{"compound": "Cs2PbI3Cl", "space_group": "Immm", "method": "r2SCAN+rVV10", "hole eff. mass (b direction) [m0]": 0.16, "hole effective mass along [100] [m0]": 0.35}
{"compound": "C13H15NO3", "space_group": "Cc", "method": "r2SCAN+rVV10", "hole mass parallel to the c-axis [m0]": 15}
{"compound": "Ho-211 (BaHo2CuO5)", "method": "DFT-r2SCAN", "hole effective mass along [100] [m0]": 9.8, "hole eff. mass (b direction) [m0]": 17, "hole mass parallel to the c-axis [m0]": 33}
{"compound": "K2ReF6", "space_group": "P-3m1", "method": "DFT-r2SCAN", "hole effective mass mh* in the (001) plane [m0]": 14}
{"compound": "CdFeCl14", "space_group": "P1", "method": "r2SCAN+rVV10", "m*h (27° off [101]) [m0]": 9.7, "m*h (17° off [10−1]) [m0]": 14, "hole effective mass at 22° from the normal to the ac plane [m0]": 29}
{"compound": "CaTiS3", "space_group": "P1", "method": "DFT-r2SCAN", "effective mass of holes at 10° to the a-axis [m0]": 1.4, "m*h (18° off [011]) [m0]": 1.9, "m*h (12° off [01−1]) [m0]": 3.0}
{"compound": "C19H18O", "space_group": "C2", "method": "r2SCAN+rVV10", "mh at 8° to the (001) plane normal [m0]": 3.3, "hole eff. mass (b direction) [m0]": 7.1, "effective mass of holes at 8° to the a-axis [m0]": 16}
{"compound": "ferroelectric RbH2AsO4", "method": "DFT-r2SCAN", "hole eff. mass (b direction) [m0]": 13, "hole mass parallel to the c-axis [m0]": 25, "hole effective mass along [100] [m0]": 30}
{"compound": "CeYCl5", "space_group": "P21/m", "method": "r2SCAN+U", "effective mass of holes at 2° to the a-axis [m0]": 3.5, "hole eff. mass (b direction) [m0]": 6.3, "mh at 2° to the (001) plane normal [m0]": 20}
{"compound": "Li2MnBr4", "space_group": "Cmmm", "method": "r2SCAN+U", "hole mass parallel to the c-axis [m0]": 0.65, "hole effective mass along [100] [m0]": 4.6}
{"compound": "Rb2CdCl3F", "space_group": "Immm", "method": "r2SCAN+rVV10", "hole eff. mass (b direction) [m0]": 0.63, "hole effective mass along [100] [m0]": 8.4, "hole mass parallel to the c-axis [m0]": 35}
{"compound": "GdOS", "space_group": "Cmce", "method": "DFT-r2SCAN", "hole eff. mass (b direction) [m0]": 0.46, "hole mass parallel to the c-axis [m0]": 0.47, "hole effective mass along [100] [m0]": 17}